DFT results

Ge$_2$SbScTe$_5$ in P3m1, in the unit cell of Ge$_2$SbGaTe$_5$ / HSE06 (remark: doubtful: the step to a band edge, which was taken from another method's bands, may not hold here) / calculated smallest direct gap: 0.501 eV
Ge8SSe7 in Pm, +1.5% biaxial strain in the (001) plane / HSE06@PBE / calculated smallest direct gap: 1.489 eV
MoS2, sheet, -1.2% biaxial strain in its plane / HSE06@PBE / calculated smallest direct gap: 2.347 eV
GeSi3 in R3m, -1% biaxial strain in the (0001) plane / HSE03 / calculated smallest direct gap: 1.800 eV